crystal, case, functional, remark, result
gaseous Ti(vinyl)(OMe)3, name: trimethoxo(vinyl)titanium, ωB97M-V//ωB97X-D3(BJ), -, Ti 3d share of the extra electron's orbital in the relaxed anion 79 %; C 2p share of the extra electron's orbital in the relaxed anion 8 %; O 2p share of the extra electron's orbital in the relaxed anion 4 %; share of the extra electron's orbital in the relaxed anion that lies outside the free atoms' occupied shells 7 %; root-mean-square radius of the extra electron's orbital in the relaxed anion 1.4 Å
gaseous Ti(GeH3)Cl3, name: trichloro(germyl)titanium, ωB97M-V//ωB97X-D3(BJ), -, Ti 3d share of the extra electron's orbital in the relaxed anion 81 %; Cl 3p share of the extra electron's orbital in the relaxed anion 12 %; share of the extra electron's orbital in the relaxed anion that lies outside the free atoms' occupied shells 7 %; root-mean-square radius of the extra electron's orbital in the relaxed anion 1.2 Å
gaseous TiI3, name: titanium triiodide, ωB97M-V//ωB97X-D3(BJ), -, Ti 3d share of the extra electron's orbital in the relaxed anion 84 %; I 5p share of the extra electron's orbital in the relaxed anion 11 %; share of the extra electron's orbital in the relaxed anion that lies outside the free atoms' occupied shells 5 %; root-mean-square radius of the extra electron's orbital in the relaxed anion 1.3 Å
gaseous TiH2Cl, name: chlorodihydridotitanium, ωB97M-V//ωB97X-D3(BJ), -, Ti 3d share of the extra electron's orbital in the relaxed anion 97 %; root-mean-square radius of the extra electron's orbital in the relaxed anion 1.1 Å
gaseous TiCpF2, name: (cyclopentadienyl)difluorotitanium, ωB97M-V//ωB97X-D3(BJ), a ground state's spin is unsure, Ti 3d share of the extra electron's orbital in the relaxed anion 80 %; C 2p share of the extra electron's orbital in the relaxed anion 8 %; F 2p share of the extra electron's orbital in the relaxed anion 7 %; share of the extra electron's orbital in the relaxed anion that lies outside the free atoms' occupied shells 5 %; root-mean-square radius of the extra electron's orbital in the relaxed anion 1.3 Å
gaseous TiF2(OH), name: difluoro(hydroxo)titanium, ωB97M-V//ωB97X-D3(BJ), -, Ti 3d share of the extra electron's orbital in the relaxed anion 65 %; Ti 4s share of the extra electron's orbital in the relaxed anion 31 %; root-mean-square radius of the extra electron's orbital in the relaxed anion 1.7 Å
gaseous TiF4(NH3), name: amminetetrafluorotitanium, ωB97M-V//ωB97X-D3(BJ), -, Ti 3d share of the extra electron's orbital in the relaxed anion 75 %; F 2p share of the extra electron's orbital in the relaxed anion 13 %; share of the extra electron's orbital in the relaxed anion that lies outside the free atoms' occupied shells 10 %; root-mean-square radius of the extra electron's orbital in the relaxed anion 1.1 Å
gaseous Ti(SH)4, name: tetrakis(sulfanyl)titanium, ωB97M-V//ωB97X-D3(BJ), -, Ti 3d share of the extra electron's orbital in the relaxed anion 87 %; H 1s share of the extra electron's orbital in the relaxed anion 5 %; share of the extra electron's orbital in the relaxed anion that lies outside the free atoms' occupied shells 5 %; root-mean-square radius of the extra electron's orbital in the relaxed anion 1.2 Å
gaseous TiCp(OH)2, name: (cyclopentadienyl)dihydroxotitanium, ωB97M-V//ωB97X-D3(BJ), a ground state's spin is unsure, Ti 3d share of the extra electron's orbital in the relaxed anion 82 %; C 2p share of the extra electron's orbital in the relaxed anion 7 %; share of the extra electron's orbital in the relaxed anion that lies outside the free atoms' occupied shells 5 %; root-mean-square radius of the extra electron's orbital in the relaxed anion 1.3 Å
gaseous TiCl3(OMe), name: trichloro(methoxo)titanium, ωB97M-V//ωB97X-D3(BJ), -, Ti 3d share of the extra electron's orbital in the relaxed anion 74 %; Cl 3p share of the extra electron's orbital in the relaxed anion 15 %; share of the extra electron's orbital in the relaxed anion that lies outside the free atoms' occupied shells 9 %; root-mean-square radius of the extra electron's orbital in the relaxed anion 1.3 Å
gaseous Ti(vinyl)4, name: tetravinyltitanium, ωB97M-V//ωB97X-D3(BJ), -, Ti 3d share of the extra electron's orbital in the relaxed anion 82 %; C 2p share of the extra electron's orbital in the relaxed anion 15 %; root-mean-square radius of the extra electron's orbital in the relaxed anion 1.6 Å
gaseous Ti(NMe2)(OH)2, name: (dimethylamido)dihydroxotitanium, ωB97M-V//ωB97X-D3(BJ), a ground state's spin is unsure, Ti 3d share of the extra electron's orbital in the relaxed anion 62 %; Ti 4s share of the extra electron's orbital in the relaxed anion 28 %; share of the extra electron's orbital in the relaxed anion that lies outside the free atoms' occupied shells 5 %; root-mean-square radius of the extra electron's orbital in the relaxed anion 1.9 Å
gaseous TiCl(NH2)2, name: diamidochlorotitanium, ωB97M-V//ωB97X-D3(BJ), a ground state's spin is unsure, Ti 3d share of the extra electron's orbital in the relaxed anion 89 %; share of the extra electron's orbital in the relaxed anion that lies outside the free atoms' occupied shells 5 %; root-mean-square radius of the extra electron's orbital in the relaxed anion 1.1 Å
gaseous TiCpBr2, name: dibromo(cyclopentadienyl)titanium, ωB97M-V//ωB97X-D3(BJ), -, Ti 3d share of the extra electron's orbital in the relaxed anion 82 %; Br 4p share of the extra electron's orbital in the relaxed anion 8 %; C 2p share of the extra electron's orbital in the relaxed anion 5 %; share of the extra electron's orbital in the relaxed anion that lies outside the free atoms' occupied shells 5 %; root-mean-square radius of the extra electron's orbital in the relaxed anion 1.4 Å